Computed values

Co₂CuAl₂ (I4/mmm) by GGA-PBEsol → formation energy -0.27 eV/atom
Ti₄IrAu (P4/mmm) by PET-OMAD-S (machine-learned potential) (remark: doubtful: it relaxed to a cell whose proportions differ from the given one's by over 8%) → formation energy -0.53 eV/atom
GaPOS₃ (P1) by HSE06 → formation energy -0.88 eV/atom
Sc₃Pd₂AlGa₃ (P6̄) by HSE06 → formation energy -0.87 eV/atom